PBE+D3(BJ) predicts that Mo₃SnS₄Se₄ (Pmm2) (-1.5% biaxial strain in the (010) plane) has a density of states within about 0.4 eV of the Fermi level of 0.242 states/eV per atom and a mean in-plane stress, positive in tension of -2.544 GPa. SCAN predicts that Mo₃ReS₈ (P6̄m2) (at 1 GPa) has a density of states within about 0.4 eV of the Fermi level of 0.234 states/eV per atom. DFT-PBE predicts that MnFePtPd (Pmmm) (at 5 GPa) has a density of states within about 0.4 eV of the Fermi level of 0.787 states/eV per atom and a largest spin moment on one atom of 3.373 μB. revTPSS gives HfTaTi2O8 (Pmmm) (remark: doubtful: the cells may be in different spin or electronic states, so their differences needn't come from the stated change) a density of states within about 0.4 eV of the Fermi level of 0.401 states/eV per atom.